Simulation summary

Formula & System & Theory & Remark & Quadrupole coupling C_Q of ¹¹⁵In [MHz] & Field-gradient asymmetry η \\
\hline
a-InGaZnO$_{4}$ (cooling rate 270 K/ps) & In atom (neighbours O at 2.08, 2.11, 2.13 and 2.48 Å; H at 1.85 Å; nearest metal Ga at 3.03 Å; 1.85 Å from the defect) at an O vacancy holding one H (charge -1; as H on metal; the missing O was bonded to 2 In and 1 Ga; nearest metals Ga at 1.6 Å, In at 2.1 Å, In at 2.7 Å, Ga at 3.5 Å and Ga at 3.6 Å) & LAK on r2SCAN geometries & such values missed their lab check, which had only other elements; a learned potential made the glass; it may ionize in a larger cell; metals trap two of the electrons, and in HSE06 such forms are almost never as stable as charge +1 & -134 & 0.75 \\